DFT results

Within DFT-r2SCAN, Bi2 Li3 Rh2 (space group R3m, #160) is found to have a G of 20 GPa and a tensile modulus of 55 GPa.

S2 Si3 Te1 (space group P3m1, #156) was studied in rev-vdW-DF2, where its formation energy from the elements equals 0.06 eV per atom.

Ba2 O3 Zr1 (1 0 0) (space group Immm, #71) was studied in r2SCAN+rVV10, where its E_vac − E_F equals 2.63 eV.

The (021) surface of Li16Ta15PO48 (space group Cm) was studied in DFT-r2SCAN, where its surface energy per unit area equals 0.59 J/m².

B1 Tb1 (space group Cmcm, #63) was studied in r2SCAN+D4, where its energy per unit area required to peel a layer from the bulk equals 104.1 meV Å⁻² and its exfoliation energy E_exf (dispersion term omitted) equals 93.64 meV Å⁻².

Within DFT-r2SCAN, nickel monogermanide (space group P213, #198) is found to have a formation energy from the elements of -0.08 eV per atom.

Cd8Zn24Se32Br (space group R3m) (no spin) was studied in DFT-r2SCAN, where its V/N equals 24.3 Å3/atom.

rubidium iron tetrafluoride (space group P4/mmm, #123) was studied in r2SCAN+U, where its theoretical density equals 3.71 g/cm³ and its energy relative to competing phases equals 18 meV atom⁻¹.

Within r2SCAN0, Ag8Bi7OsF32 (space group C2/m) is found to have a formation energy from the elements of -2.07 eV per atom.

spinel trigermanium tetranitride was studied in DFT-HSE06, where its formation energy from the elements equals 0.03 eV per atom. In experiments on Ge3N4 (phase not stated), the formation enthalpy is -15.7 kcal/mol (298 K).

Within r2SCAN+rVV10, Rh1 Sc1 Si1 (1 0 1) (space group Pnma, #62) is found to have a surface energy per unit area of 1.89 J/m².

Within r2SCAN+rVV10, In3 P1 Se1 Te2 (space group Pmn21, #31) is found to have a V/N of 31.2 Å3/atom.

Mg3 Sc1 (space group Fm-3m, #225) was studied in DFT-r2SCAN, where its G equals 31 GPa and its tensile modulus equals 77 GPa.

Within DFT-r2SCAN, the (10-12) surface of CaRh2Si (space group P63/mmc) is found to have a surface energy per unit area of 1.57 J/m².

Within DFT-HSE06, Hf2TiO6 (space group Pbcn) is found to have a calculated smallest direct gap of 5.14 eV and a calculated SOC-corrected band gap of 5.12 eV.

Within DFT-r2SCAN, Cu1 Sb3 Ti5 (11-22) (space group P63/mcm, #193) is found to have an E_vac − E_F of 3.96 eV.

Cu4 Se4 Ti1 (space group I-42m, #121) was studied in r2SCAN+rVV10, where its magnetization M equals 0.00 μB/atom.

Within r2SCAN+rVV10, Ca1 Hg1 O2 (01-12) (space group R-3m, #166) is found to have a surface energy per unit area of 0.57 J/m².

Within DFT-r2SCAN, the Be interstitial in Hf6 N5 (space group C2/m, #12) is found to have an E_bind (single Be interstitial) of -1.02 eV, an effective volume of one added beryllium atom of 7.7 Å^3 and a change in total magnetization of the cell upon insertion of one Be atom of 0.00 Bohr magnetons.

Co1 Nb1 Ru1 (1 0 5) (space group I4mm, #107) was studied in DFT-r2SCAN, where its surface energy per unit area equals 2.64 J/m².

Within r2SCAN+rVV10, Cu1 Ru1 Sc2 (1 0 3) (space group P4/mmm, #123) is found to have an E_vac − E_F of 3.73 eV.

Within r2SCAN+rVV10, As2 Mg1 Sn2 (space group R-3m, #166) is found to have a bulk elastic modulus of 56 GPa.

B4 C16 N16 Re1 Zn1 (space group P-3m1, #164) was studied in r2SCAN+rVV10, where its bulk elastic modulus equals 22 GPa.

Within r2SCAN0, F48 Ge7 Sn8 V1 (space group Fmmm, #69) (remark: the magnetic order is undecided) is found to have a magnetization M of 0.02 μB/atom.